Task: estimate the ωB97M-V//r2SCAN+rVV10 result for the HI/monoclinic HfO2(-111) adsorption system, bare surface (coverage 0.76 per nm², reacted: split into I (on Hf) and H (on O), 1 I-H bond opened) (remark: not checked against measurements; other products may be lower).
Answer: adsorption energy of the reacted state relative to the gas-phase molecule (negative if exothermic) -2.37 eV

Q: What does RPBE-D3//r2SCAN+rVV10 give for SiH2Cl2 adsorbed on bare anatase TiO2(001) (coverage 0.78 per nm², reacted: split into SiH2Cl (on O and Ti) and Cl (on Ti), 1 Si-Cl bond opened) (remark: not checked against measurements; the real surface's reconstruction is left out; the surface is metastable, as it has a lower form; other products may be lower)?
A: The adsorption energy of the reacted state relative to the gas-phase molecule (negative if exothermic) is -2.11 eV.

Task: estimate the r2SCAN+rVV10 result for MoF6 adsorption on clean Ia-3 Y2O3(111) (coverage 0.52 per nm², reacted: split into MoF5 (on O and Y) and F (on Y), 1 Mo-F bond opened) (remark: not checked against measurements; other products may be lower).
Answer: adsorption energy of the reacted state relative to the gas-phase molecule (negative if exothermic) -3.77 eV

Task: estimate the r2SCAN+rVV10 result for OH adsorbed on GaAs(100)-(2×2), ending in As dimers with one H each (coverage 0.78 per nm², reacted: OH2 (with H from the surface, unbound)) (remark: not checked against measurements; other products may be lower).
Answer: adsorption energy of the reacted state relative to the gas-phase molecule (negative if exothermic) -2.51 eV

Task: estimate the RPBE-D3//r2SCAN+rVV10 result for CoCp2 adsorbed on bare β-Ga2O3(010) (coverage 0.73 per nm², reacted: split into CoC5H5 (on O) and C5H5 (on Ga), 5 Co-C bonds opened) (remark: not checked against measurements; the surface is metastable, as it has a lower form; other products may be lower).
Answer: adsorption energy of the reacted state relative to the gas-phase molecule (negative if exothermic) -1.87 eV

Task: estimate the rev-vdW-DF2//r2SCAN+rVV10 result for SiHMe3 adsorbed on hydroxylated bixbyite In2O3(111), with 3.4 bridging OH per nm² (coverage 0.56 per nm², reacted: split into SiC3H9 (on O) and H (on O), 1 Si-H bond opened) (remark: not checked against measurements; electrons probably enter the slab's conduction band, so it's sensitive to the cell and method; other products may be lower).
Answer: adsorption energy of the reacted state relative to the gas-phase molecule (negative if exothermic) -1.56 eV

Q: What does r2SCAN+rVV10 give for MeOH adsorbed on bare monoclinic ZrO2(001) (coverage 0.93 per nm², reacted: split into CH3O (on Zr) and H (on O), 1 O-H bond opened) (remark: the surface is metastable, as it has a lower form; other products may be lower)?
A: The adsorption energy of the reacted state relative to the gas-phase molecule (negative if exothermic) is -2.44 eV.

Q: What does rev-vdW-DF2//r2SCAN+rVV10 give for acetylacetone (enol) adsorbed on bare Si(111), with adatoms and rest atoms (2×2) (coverage 0.65 per nm², reacted: split into C5H7O2 (on Si) and H (on Si), 1 O-H bond opened) (remark: the same calculation in r2SCAN+rVV10 missed its lab check; other products may be lower)?
A: The adsorption energy of the reacted state relative to the gas-phase molecule (negative if exothermic) is -2.33 eV.

Task: estimate the RPBE result for HBr on unpassivated RuO2(110) (coverage 0.85 per nm², reacted: split into Br (on Ru) and H (on O), 1 Br-H bond opened) (remark: the same calculation in r2SCAN+rVV10 missed its lab check; the slab's magnetism is unchecked).
Answer: adsorption energy of the reacted state relative to the gas-phase molecule (negative if exothermic) -1.56 eV

Task: estimate the rev-vdW-DF2//r2SCAN+rVV10 result for Si2H6 on Si0.5Ge0.5(100) whose Si–Ge dimers carry OH on Si and H on Ge, alternating sides along the row (coverage 0.82 per nm², reacted: split into SiH3 (on Si) and SiOH4 (with OH from the surface, unbound), 1 Si-Si bond opened) (remark: not checked against measurements; one random arrangement of the alloy; other products may be lower).
Answer: adsorption energy of the reacted state relative to the gas-phase molecule (negative if exothermic) -0.82 eV

Task: estimate the r2SCAN+rVV10 result for SiH(NMe2)3 adsorbed on bare β-Si3N4(0001) (coverage 0.67 per nm², reacted: split into SiC6H18N3 (on N and Si) and H (on N), 1 C-H bond opened) (remark: not checked against measurements; the surface is metastable, as it has a lower form; other products may be lower).
Answer: adsorption energy of the reacted state relative to the gas-phase molecule (negative if exothermic) -6.42 eV